ZrSi2 in Cmcm, interstitial N next to a vacancy of Si, vacancy on the 4c Si site whose nearest neighbor is Si at 2.39 Å, in a hole beside the vacant site by PBEsol + defect scattering theory (remark: not checked against measurements) → direction-averaged residual resistivity per atomic percent in the dilute limit 59.7 μΩ cm per at.%
the reaction N2* → 2 N* on Al/Ru-terminated RuAl(110) by harmonic transition-state theory on optB88-vdW//rev-vdW-DF2 (remark: the same calculation in rev-vdW-DF2 missed its lab check on barriers) → log10 of the rate constant of the forward reaction in s⁻¹ at 200 °C -7.7, log10 of the rate constant of the forward reaction in s⁻¹ at 300 °C -4.3, log10 of the rate constant of the forward reaction in s⁻¹ at 400 °C -1.9, log10 of the site-normalized backward rate constant in s⁻¹ at unit coverages, 300 °C -10.3, log10 of the reactive sticking coefficient at 300 °C -12.0
perovskite-type SrHfO<sub>3</sub> with 1 Zn on the Hf sublattice and 1 vacancy on the O sublattice per 8 formula units, most favorable arrangement found, cell and ions relaxed, space group P1, referred to pseudo-cubic axes a ≤ b ≤ c by r2SCAN+rVV10 (remark: not checked against measurements; includes local shifts around the defects) → mean Hf polar displacement along the a axis 0.036 Å, mean Hf polar displacement ⟨u<sub>b</sub>⟩ 0.012 Å, mean polar displacement Δ_Hf along c 0.006 Å, ionic polarization P<sub>ion</sub> (nominal charges) 4.7 μC cm⁻²
vanadium silicide VSi<sub>2</sub> in #180, C40 phase, pure shear stress on the (0001) plane in the [-12-10] direction by DFT-r2SCAN → lowest Γ-point optical mode frequency at a shear strain of 19.2% (imaginary frequencies given as negative) 2.66 THz
a-InGaZnO (In:Ga:Zn = 2:3:1), In atom (bonded to 5 O; 3.05 Å from the defect) at an O vacancy with one H 2.9 Å away (charge -1; as H on metal; the missing O was bonded to 1 In and 2 Ga; the metals nearest to the vacant site are Ga at 1.4 Å, Ga at 1.6 Å, In at 2.2 Å, Ga at 2.8 Å and Ga at 3.5 Å) by HSE06 on r2SCAN geometries (remark: such values missed their lab check, which had only other elements; a learned potential made the glass; metals trap two of the electrons, and in HSE06 such forms are almost never as stable as charge +1; the sign means little, as η is near 1) → ¹¹⁵In quadrupolar coupling constant C_Q -159 MHz
a regular Si-Si bond with added H and F near the interface of SiO2 on Si0.75Ge0.25(001) strained to Si, 1.6 Å into the Si0.75Ge0.25 from interface 1 by DFT-HSE06 (remark: one site in one model; one charge is only metastable; the passivant doesn't stay bonded at the defect; the defect moves or rebonds away from this site; this method missed its lab check) → thermodynamic charge transition level ε(+2/+1) referenced to the Si<sub>0.75</sub>Ge<sub>0.25</sub> valence band maximum -0.82 eV
the reactant complex of the gas-phase ligand exchange Hf(CH3)3F + Al(CH3)3 → Hf(CH3)4 + Al(CH3)2F, singlet by ωB97X-D3(BJ) → r(Hf–F) of the scissile bond 1.92 Å, Hf-F MBO (bond broken on reaction) 1.03, r(Al–C) of the scissile bond 2.05 Å, Al-C MBO (bond broken on reaction) 0.73, distance between the Hf and C atoms that become bonded in the reaction 2.57 Å, Mayer bond order (MBO) of the Hf–C bond created during the reaction 0.39
excess carbon atom in a-Ti<sub>47</sub>N<sub>33</sub>O<sub>20</sub>, averaged over cells, excluding ZPE by RPBE on rescaled r2SCAN geometries (remark: not checked against measurements; a site's energy may be too low, if the glass itself settled; a most stable site has a host atom moved to another place, and a lower one may have been missed; a learned potential made the glass) → dissolution energy at the most stable site, per atom, with diamond as reference -0.83 eV